Computed values

DFT (r2SCAN) predicts that an antimony substitutional on cadmium (Sb$_{\mathrm{Cd}}$) in CdNa$_6$Ge$_2$ (space group C2/m) (1 in 4) has a lattice constant a of 10.04 Å, a lattice constant b of 5.089 Å, a lattice constant c of 9.560 Å, a mean distance from the doped site to its 2 nearest neighbours of 2.805 Å and a change in volume per atom of 1.089 %. WC gives a germanium substitutional on silicon (Ge$_{\mathrm{Si}}$) in Cu$_2$SiTe$_3$ (space group Fdd2) (1 in 4) a calculated gap between filled and empty levels of 0.000 eV. DFT (PBEsol) predicts that a (110) slab of W$_5$Ta (space group C2/m) (9.0 Å film) has a calculated band gap of 0.00 eV. DFT (r2SCAN) predicts that a (100) slab of ordered PbS$_{0.2}$Se$_{0.4}$Te$_{0.4}$ (space group I4mm) (9.3 Å film) has an ionization energy of 4.62 eV. mTASK gives Cu$_4$AgCa (space group F-43m) a density of states within about 0.4 eV of the Fermi level of 0.355 states/eV per atom. DFT (PBEsol) predicts that the neutral silicon vacancy (V$_{\mathrm{Si}}$) (site 3 of 3) in ordered Sn$_{0.375}$Ge$_{0.25}$Si$_{0.375}$ (space group P3m1) (32-atom cell) has a density of states within about 0.4 eV of the Fermi level of 0.253 states/eV per atom. DFT (r2SCAN) gives ZrYSb (space group I4/mmm) a density of states within about 0.4 eV of the Fermi level of 0.911 states/eV per atom. DFT (r2SCAN) predicts that a calcium substitutional on sodium (Ca$_{\mathrm{Na}}$) (site 4 of 4) in MgNa$_4$Ge$_2$Se$_6$ (space group C2) (1 in 8) has a substitution energy of -0.74 eV.